{"compound": "HfO2/SiO2/strained-Si0.75Ge0.25(001) stack (Si in-plane lattice parameter)", "system": "Si dangling bond (backed by two Ge and one O) with added OH (charge 0; 0.4 Å into the amorphous SiO2 from the Si0.75Ge0.25/SiO2 interface at the channel's lower face; nearest its centre are O at 0.5 Å, H at 1.0 Å and Si at 1.3 Å) in a stack", "method": "PBEsol on HSE06 geometries", "remark": "atoms' shifts narrowly missed their lab check; one small model of the interface; the alloy is an ordered stand-in", "initial-state Ge 2p binding-energy shift caused by the defect (one atom 4.2 Å from the defect's centre) [eV]": 0.00, "initial-state Si 2p binding-energy shift caused by the defect (one atom 4.2 Å from the defect's centre) [eV]": 0.00, "initial-state Si 2p binding-energy shift caused by the defect (mean over 2 atoms 4.4 Å from the defect's centre) [eV]": 0.03, "initial-state Si 2p binding-energy shift caused by the defect (mean over 2 atoms 4.9 Å from the defect's centre) [eV]": -0.01}